Crystal & Space group & Case & Theory & Remark & Formation energy [eV] \\
\hline
hexagonal zinc(II) sulfide & - & neutral vacancy on the zinc sublattice, Zn-rich chemical potentials, 36 atoms per supercell, biaxial ε_∥ = -1% in (0001) & PET-OMat-S+D3(BJ) (machine-learned potential) & - & 4.17 \\
orthorhombic WMo2ReS8 & Pmm2, no. 25 & neutral tungsten interstitial, supercell size: 24 atoms, reference: pure elements & DFT (LDA) & doubtful: it includes the strain energy of another functional's geometry & 3.31 \\